First-principles data

| Compound | Symmetry | Theory | V/N [A^3/atom] |
|---|---|---|---|
| Ba$_{4}$PtN | C2/m, monoclinic | r2SCAN+rVV10 | 39.8 |